Calculated properties

compound & case & functional & remark & result \\
\hline
methyl-terminated amorphous SiO$_{2}$ with residual OH (2.8 Si-CH$_{3}$ and 1.4 OH per nm²), a model of SiOCH & reaction O-H* + Ru(EtCp)(dmpd) → O-Ru(EtCp)* + Hdmpd (Ru(EtCp)(dmpd) = (2,4-dimethylpentadienyl)(ethylcyclopentadienyl)ruthenium) at a full inhibitor layer of bis(dimethylamino)dimethylsilane (bound by SiMe2(NMe2)2 + H* → SiC4H12N* + C2H7N; 0.7 per nm²), simulation cell cross-section 1.45 nm² & r2SCAN+rVV10 & not checked against measurements; one patch of a glass that a learned potential made; the slab may have a lower form & energy change of reaction from isolated reactants to adsorbed products 0.20 eV; net reaction energy with reactants and products at infinite separation 1.87 eV \\
amorphous InGaZnO4 of low density (5.24 g/cm³) & Ga atom (with a share of the trapped electrons; neighbours O at 1.90, 1.92 and 1.95 Å; nearest metal Zn at 2.55 Å; 1.58 Å from the defect) at an O vacancy (charge 0; the missing O was bonded to 1 Ga and 2 Zn; nearest metals Ga at 1.6 Å, Zn at 1.7 Å, Zn at 2.1 Å, Zn at 2.9 Å and Ga at 3.0 Å) & HSE06 on r2SCAN geometries & such values missed their lab check; a learned potential made the glass; includes a lasting rearrangement of the glass; the sign means little, as η is near 1 & C_Q(⁷¹Ga) -15.8 MHz; electric field gradient asymmetry parameter 0.95 \\